Calculated properties

At the DFT-r2SCAN level, 193Ir Mössbauer spectroscopy of ErIr3B2 [P6/mmm, no. 191] shows an Ir quadrupole splitting of 2.72 mm/s, an EFG tensor eigenvalue Vzz for Ir of 17.0 ×10²¹ V/m² and an asymmetry parameter η of the Ir EFG tensor of 0.49.
According to DFT-r2SCAN, 193Ir Mössbauer spectroscopy of Y3Rh2IrSn3 [P-62m, no. 189] has an Ir quadrupole splitting of 1.07 mm/s, an EFG tensor eigenvalue Vzz for Ir of 6.91 ×10²¹ V/m² and an asymmetry parameter η of the Ir EFG tensor of 0.00.
According to DFT-r2SCAN, 193Ir Mössbauer spectroscopy of V5W2Ir [I4/mmm, no. 139] has an Ir quadrupole splitting of -0.11 mm/s.
According to DFT-r2SCAN, 197Au Mössbauer spectroscopy of HfAgAu2 [Pmmn, no. 59] has an Au quadrupole splitting of 0.81 mm/s, an EFG tensor eigenvalue Vzz for Au of 7.64 ×10²¹ V/m² and an asymmetry parameter η of the Au EFG tensor of 0.16.
According to DFT-r2SCAN, 193Ir Mössbauer spectroscopy of ZnIrF6 [P-31c, no. 163] has an Ir quadrupole splitting of 7.01 mm/s, an EFG tensor eigenvalue Vzz for Ir of 45.5 ×10²¹ V/m² and an asymmetry parameter η of the Ir EFG tensor of 0.00.
At the DFT-r2SCAN level, 193Ir Mössbauer spectroscopy of Sr5Ir3O12 [P-62m, no. 189] shows an Ir quadrupole splitting of 1.16 mm/s, an EFG tensor eigenvalue Vzz for Ir of 7.19 ×10²¹ V/m² and an asymmetry parameter η of the Ir EFG tensor of 0.53.
According to DFT-r2SCAN, the 197Au Mössbauer spectrum of La8Pt5Au [I-4] has an Au quadrupole splitting of -1.39 mm/s, an EFG tensor eigenvalue Vzz for Au of -13.1 ×10²¹ V/m² and an asymmetry parameter η of the Au EFG tensor of 0.00.
According to DFT-r2SCAN, 197Au Mössbauer spectroscopy of PtAuSb [C2/m, no. 12] has an Au quadrupole splitting of -1.22 mm/s, an EFG tensor eigenvalue Vzz for Au of -10.5 ×10²¹ V/m² and an asymmetry parameter η of the Au EFG tensor of 0.74.
According to DFT-r2SCAN, 197Au Mössbauer spectroscopy of La2Pt4AuGe3 [P-4m2, no. 115] has an Au quadrupole splitting of 1.20 mm/s, an EFG tensor eigenvalue Vzz for Au of 11.3 ×10²¹ V/m² and an asymmetry parameter η of the Au EFG tensor of 0.00.
According to DFT-r2SCAN, 193Ir Mössbauer spectroscopy of SrMg2Ir2 [I4/mmm, no. 139] has an Ir quadrupole splitting of 2.08 mm/s, an EFG tensor eigenvalue Vzz for Ir of 13.5 ×10²¹ V/m² and an asymmetry parameter η of the Ir EFG tensor of 0.00.
According to DFT-r2SCAN, 193Ir Mössbauer spectroscopy of NiIrO4 [I41md, no. 109] has an Ir quadrupole splitting of -3.63 mm/s, an EFG tensor eigenvalue Vzz for Ir of -22.9 ×10²¹ V/m² and an asymmetry parameter η of the Ir EFG tensor of 0.40.
According to DFT-r2SCAN, 197Au Mössbauer spectroscopy of NbPtAu [Cmcm, no. 63] has an Au quadrupole splitting of 0.62 mm/s, an EFG tensor eigenvalue Vzz for Au of 5.46 ×10²¹ V/m² and an asymmetry parameter η of the Au EFG tensor of 0.63.
According to DFT-r2SCAN, 193Ir Mössbauer spectroscopy of La2IrPt3Sb4 [P-4m2, no. 115] has an Ir quadrupole splitting of -2.37 mm/s, an EFG tensor eigenvalue Vzz for Ir of -15.4 ×10²¹ V/m² and an asymmetry parameter η of the Ir EFG tensor of 0.00.
At the DFT-r2SCAN level, 193Ir Mössbauer spectroscopy of Zr3Ir2Au3 [P-62m, no. 189] shows an Ir quadrupole splitting of 3.92 mm/s, an EFG tensor eigenvalue Vzz for Ir of 25.4 ×10²¹ V/m² and an asymmetry parameter η of the Ir EFG tensor of 0.00.
At the DFT-r2SCAN level, 193Ir Mössbauer spectroscopy of TaNiIr2 [P4/mmm, no. 123] shows an Ir quadrupole splitting of 2.24 mm/s, an EFG tensor eigenvalue Vzz for Ir of 14.4 ×10²¹ V/m² and an asymmetry parameter η of the Ir EFG tensor of 0.23.
According to DFT-r2SCAN, 197Au Mössbauer spectroscopy of Pd3Au3InAl2 [P-62m, no. 189] has an Au quadrupole splitting of 0.15 mm/s, an EFG tensor eigenvalue Vzz for Au of 1.27 ×10²¹ V/m² and an asymmetry parameter η of the Au EFG tensor of 0.86.
At the DFT-r2SCAN level, the 193Ir Mössbauer spectrum of Zr11Ir4Zn9 [Cmmm] shows an Ir quadrupole splitting of 5.58 mm/s, an EFG tensor eigenvalue Vzz for Ir of 34.1 ×10²¹ V/m² and an asymmetry parameter η of the Ir EFG tensor of 0.61.
According to DFT-r2SCAN, 193Ir Mössbauer spectroscopy of Zr2IrGa8 [P4/mmm, no. 123] has an Ir quadrupole splitting of 1.30 mm/s, an EFG tensor eigenvalue Vzz for Ir of 8.44 ×10²¹ V/m² and an asymmetry parameter η of the Ir EFG tensor of 0.00.
According to DFT-r2SCAN, 197Au Mössbauer spectroscopy of Y5Cu2Au [I4/mcm, no. 140] has an Au quadrupole splitting of -0.50 mm/s, an EFG tensor eigenvalue Vzz for Au of -4.67 ×10²¹ V/m² and an asymmetry parameter η of the Au EFG tensor of 0.00.
At the r2SCAN+rVV10 level, the 197Au Mössbauer spectrum of AuSb4 [P21/c] shows an Au quadrupole splitting of 1.21 mm/s, an EFG tensor eigenvalue Vzz for Au of 10.2 ×10²¹ V/m² and an asymmetry parameter η of the Au EFG tensor of 0.84.
At the DFT-r2SCAN level, the 193Ir Mössbauer spectrum of VRh2Ir [Ama2] shows an Ir quadrupole splitting of -1.41 mm/s, an EFG tensor eigenvalue Vzz for Ir of -8.71 ×10²¹ V/m² and an asymmetry parameter η of the Ir EFG tensor of 0.56.
At the DFT-r2SCAN level, 197Au Mössbauer spectroscopy of Ti2PdAuAl2 [P-6m2, no. 187] shows an Au quadrupole splitting of 2.17 mm/s, an EFG tensor eigenvalue Vzz for Au of 20.4 ×10²¹ V/m² and an asymmetry parameter η of the Au EFG tensor of 0.00.
At the DFT-r2SCAN level, 193Ir Mössbauer spectroscopy of CaLa2YIr [P4/mmm, no. 123] shows an Ir quadrupole splitting of -4.00 mm/s, an EFG tensor eigenvalue Vzz for Ir of -26.0 ×10²¹ V/m² and an asymmetry parameter η of the Ir EFG tensor of 0.00.
At the DFT-r2SCAN level, 193Ir Mössbauer spectroscopy of DyIr2B2 [Fddd, no. 70] shows an Ir quadrupole splitting of 3.85 mm/s, an EFG tensor eigenvalue Vzz for Ir of 25.0 ×10²¹ V/m² and an asymmetry parameter η of the Ir EFG tensor of 0.04.